Calculated properties

compound, system, functional, remark, result
amorphous HfO₂ surface bearing 6.7 OH groups per nm², "reaction O-H* + Y(MeCp)3 → O-Y(MeCp)2* + MeCpH (Y(MeCp)3 = tris(methylcyclopentadienyl)yttrium), 1.19 nm² cell", HSE06-D3(BJ)//r2SCAN+rVV10, not checked against measurements; one patch of a glass that a learned potential made, reaction energy (from the separated reactants to the separated products) -1.97 eV
NH₂-terminated α-cristobalite SiO₂(101) (4.9 NH₂/nm²), "reaction N-H* + RuCp2 → N-Ru(C5H5)* + CpH (RuCp2 = bis(cyclopentadienyl)ruthenium), 1.63 nm² cell", ωB97M-V//r2SCAN+rVV10, "not checked against measurements; the slab has a lower form; the surface is metastable, as it has a lower form", reaction energy (from the separated reactants to the adsorbed products) 1.29 eV; reaction energy (from the separated reactants to the separated products) 2.32 eV; desorption energy of the gaseous product 1.04 eV